an optimally tuned hybrid (PBE-based) gives orthorhombic NbCuK₂Se₄ [#70] a tuned fraction of short-range exact exchange of 29.7 % and a Wannier function spread (tuning orbital) of 2.55 Å².